DFT results

[DFT-HSE06] monoclinic zirconia in P21/c, no. 14, complex formed by a Ca substitutional on Zr and H in an interstitial position, charge 0, spin 1/2, about C1 symmetry, nucleus: O with 1 H at 1.83 Å, 2 Zr at 2.02 to 2.09 Å and 1 Ca at 2.25 Å, 2.77 Å from the atom with the most spin (remark: this charge is never the stable one): principal component of A(¹⁷O) with the smallest absolute value = -0.53 MHz, intermediate-magnitude principal value of the ¹⁷O hyperfine tensor = -0.70 MHz, largest-magnitude principal value of the ¹⁷O hyperfine tensor = -10.4 MHz, core-polarization contribution to the ¹⁷O isotropic hyperfine coupling constant = 2.50 MHz
[DFT-HSE06] monoclinic hafnium oxide, complex formed by a Ba substitutional on Hf and a Nb substitutional on Hf, charge -2, spin 1/2, about C1 symmetry, nucleus: O with 1 Nb at 1.92 Å, 1 Hf at 1.98 Å and 1 Ba at 2.37 Å, 1.92 Å from the atom with the most spin: principal component of A(¹⁷O) with the smallest absolute value = -0.20 MHz, intermediate-magnitude principal value of the ¹⁷O hyperfine tensor = 3.32 MHz, largest-magnitude principal value of the ¹⁷O hyperfine tensor = 5.25 MHz, core-polarization contribution to the ¹⁷O isotropic hyperfine coupling constant = -1.33 MHz
[DFT-HSE06] sapphire (alumina), complex formed by a La substitutional on Al and a Si substitutional on Al, charge 0, spin 1/2, about C1 symmetry, nucleus: O with 1 Si at 1.69 Å and 3 Al at 1.89 to 2.10 Å, 1.69 Å from the atom with the most spin (remark: this charge is never the stable one): principal component of A(¹⁷O) with the smallest absolute value = -45.5 MHz, intermediate-magnitude principal value of the ¹⁷O hyperfine tensor = -45.8 MHz, largest-magnitude principal value of the ¹⁷O hyperfine tensor = -61.5 MHz, core-polarization contribution to the ¹⁷O isotropic hyperfine coupling constant = 2.99 MHz